First-principles data

Q: What does GGA-PBEsol give for Hf substituting for Sr in SrAuIn2Ge (space group I4mm) (1 in 5)?
A: The density of electronic states g(E) within roughly 0.4 eV on either side of the Fermi level is 0.388 states/eV per atom.

Q: What does r2SCAN+SOC give for Ti4Mo2CoNi (space group #139)?
A: The density of electronic states g(E) within roughly 0.4 eV on either side of the Fermi level is 0.890 states/eV per atom and the mixing energy relative to Ti2MoNi and Ti2MoCo in the P4/mmm structure is 24.82 meV/atom.

Task: estimate the GGA-PBEsol result for Ga_Co (next to 4 Al, 4 Co and 4 Ta) in Ta2Co3Al3 (space group #115) (1 of 12 replaced) (remark: doubtful).
Answer: density of electronic states g(E) within roughly 0.4 eV on either side of the Fermi level 0.874 states/eV per atom, near-E_F spin polarization -1.75 %, net spin magnetic moment per cell 1.246 μB and highest spin moment of any atom 0.954 μB

Task: estimate the MS-B86bl result for W substituting for Mo in ZrMoSi (space group Pnma) (25% W).
Answer: density of electronic states g(E) within roughly 0.4 eV on either side of the Fermi level 0.441 states/eV per atom

Q: What does GGA-PBEsol give for Ti5Ru6As (space group #71)?
A: The density of electronic states g(E) within roughly 0.4 eV on either side of the Fermi level is 0.506 states/eV per atom, the arithmetic mean of the Voigt and Reuss shear moduli is 118.7 GPa, the E_Hill is 305.4 GPa, the VRH Poisson's ratio is 0.287, the longitudinal wave velocity of the polycrystalline aggregate is 6.595 km/s and the isotropic aggregate V_S is 3.605 km/s.

Q: What does GGA-PBEsol give for neutral v_K in KRuO3 (space group #148) (70-atom supercell)?
A: The density of electronic states g(E) within roughly 0.4 eV on either side of the Fermi level is 0.543 states/eV per atom.

Task: estimate the optB86b-vdW result for Hf_Zr (next to 2 N and 2 Ru) in Zr4RuN2 (space group #63) (1 of 16 replaced).
Answer: density of electronic states g(E) within roughly 0.4 eV on either side of the Fermi level 0.510 states/eV per atom

Task: estimate the optB88-vdW result for a neutral Ir-on-W antisite in W2IrCo (space group P4/mmm) (32-atom cell).
Answer: density of electronic states g(E) within roughly 0.4 eV on either side of the Fermi level 0.614 states/eV per atom

Q: What does HSE give for Hf3Zr2CN4 (space group #107)?
A: The density of electronic states g(E) within roughly 0.4 eV on either side of the Fermi level is 0.224 states/eV per atom.

Task: estimate the rev-vdW-DF2 result for Sn substituting for Al (11-fold site) in delta-Al3Ni2 (space group P-3m1) (1 in 18).
Answer: density of electronic states g(E) within roughly 0.4 eV on either side of the Fermi level 0.272 states/eV per atom

Task: estimate the GGA-PBEsol result for Hf_Cr in C11b Cr2Al (1 of 18 replaced).
Answer: density of electronic states g(E) within roughly 0.4 eV on either side of the Fermi level 0.785 states/eV per atom

Q: What does HSE give for neutral B_Mn in TaMnB4 (space group #191) (48-atom supercell)?
A: The density of electronic states g(E) within roughly 0.4 eV on either side of the Fermi level is 0.194 states/eV per atom, the near-E_F spin polarization is 1.53 % and the highest spin moment of any atom is 3.614 μB.

Task: estimate the HSE12s result for Zr6AuSn2 (space group #157).
Answer: density of electronic states g(E) within roughly 0.4 eV on either side of the Fermi level 0.730 states/eV per atom

Q: What does r²SCAN give for Al_Sn (site 3 of 3) in Sn5BiSe6 (space group #12) (1 of 20 replaced) (remark: doubtful: the cells may differ in a second way, such as a distortion that only some of them made, so their differences needn't come from the stated change)?
A: The density of electronic states g(E) within roughly 0.4 eV on either side of the Fermi level is 0.224 states/eV per atom.

Task: estimate the BEEF-vdW result for Bi2Te3-type In2Te3 (space group R-3m).
Answer: density of electronic states g(E) within roughly 0.4 eV on either side of the Fermi level 0.371 states/eV per atom

Task: estimate the r²SCAN result for SrLaPd2As2 (space group #44).
Answer: density of electronic states g(E) within roughly 0.4 eV on either side of the Fermi level 0.323 states/eV per atom, arithmetic mean of the Voigt and Reuss shear moduli 37.76 GPa, E_Hill 98.69 GPa, VRH Poisson's ratio 0.307, longitudinal wave velocity of the polycrystalline aggregate 4.368 km/s and isotropic aggregate V_S 2.306 km/s

Task: estimate the r2SCAN+SOC result for ZrPdGe (space group Cmc21).
Answer: density of electronic states g(E) within roughly 0.4 eV on either side of the Fermi level 0.258 states/eV per atom

Q: What does SOGGA give for Ti2AgAuZn4 (space group #123)?
A: The density of electronic states g(E) within roughly 0.4 eV on either side of the Fermi level is 0.886 states/eV per atom.

Q: What does LDA give for neutral Mn_Te in manganese ditelluride (space group #63) (24-atom supercell)?
A: The density of electronic states g(E) within roughly 0.4 eV on either side of the Fermi level is 0.450 states/eV per atom, the near-E_F spin polarization is -5.85 %, the net spin magnetic moment per cell is 4.015 μB and the highest spin moment of any atom is 3.992 μB.

Task: estimate the GGA-PBEsol result for a neutral Ge vacancy in YGaGe (space group P3m1) (24-atom cell).
Answer: density of electronic states g(E) within roughly 0.4 eV on either side of the Fermi level 0.346 states/eV per atom

Task: estimate the r2SCAN+SOC result for Ge_Si in Hf2Cr3Si (space group #194) (16.7% Ge-doped).
Answer: density of electronic states g(E) within roughly 0.4 eV on either side of the Fermi level 0.876 states/eV per atom

Q: What does GGA-PBEsol give for neutral C_i in Sc8C2O (space group #12) (33-atom supercell)?
A: The density of electronic states g(E) within roughly 0.4 eV on either side of the Fermi level is 0.921 states/eV per atom.

Q: What does HISS give for neutral Ag_Ca in Sr2CaAg2 (space group #127) (30-atom supercell)?
A: The density of electronic states g(E) within roughly 0.4 eV on either side of the Fermi level is 0.544 states/eV per atom.

Task: estimate the rVV10 result for YSb4Te7 (space group #164).
Answer: density of electronic states g(E) within roughly 0.4 eV on either side of the Fermi level 0.427 states/eV per atom

Q: What does GGA-PBEsol give for W_Nb in NbAu (space group #67) (1 of 16 replaced)?
A: The density of electronic states g(E) within roughly 0.4 eV on either side of the Fermi level is 0.611 states/eV per atom.

Q: What does r2SCAN+SOC give for Lu substituting for Y in Y2FePt3Si4 (space group C222) (1 in 6)?
A: The density of electronic states g(E) within roughly 0.4 eV on either side of the Fermi level is 0.379 states/eV per atom.

Q: What does GGA-PBEsol give for neutral Pt_i in ZrPt5As (space group #123) (28-atom supercell)?
A: The density of electronic states g(E) within roughly 0.4 eV on either side of the Fermi level is 0.410 states/eV per atom.

Task: estimate the GGA-PBEsol result for CaNi8 (space group I4/mmm).
Answer: density of electronic states g(E) within roughly 0.4 eV on either side of the Fermi level 1.556 states/eV per atom, near-E_F spin polarization -54.29 % and highest spin moment of any atom 0.535 μB

Task: estimate the r2SCAN+SOC result for Hf substituting for Li in LiZr3 (space group I4/mmm) (1 in 8).
Answer: density of electronic states g(E) within roughly 0.4 eV on either side of the Fermi level 1.049 states/eV per atom

Task: estimate the r2SCAN+D3(BJ)-ATM+SOC result for neutral v_Sc (11-fold site) in Sc8Te (space group #189) (27-atom supercell).
Answer: density of electronic states g(E) within roughly 0.4 eV on either side of the Fermi level 1.127 states/eV per atom

Task: estimate the r2SCAN+D3(BJ) result for a neutral N vacancy in V2ZnN (space group R-3m) (28-atom cell).
Answer: density of electronic states g(E) within roughly 0.4 eV on either side of the Fermi level 0.613 states/eV per atom

Task: estimate the BLYP result for Au_Ag in Ba4MgAg2 (space group #194) (1 of 12 replaced).
Answer: density of electronic states g(E) within roughly 0.4 eV on either side of the Fermi level 0.913 states/eV per atom